DFT results

NbMoTi2Si4 (Pmm2) by PET-MAD-S 1.6 (machine-learned potential) (remark: doubtful: it relaxed to a cell whose proportions differ from the given one's by over 8%) => B$_0$ 152 GPa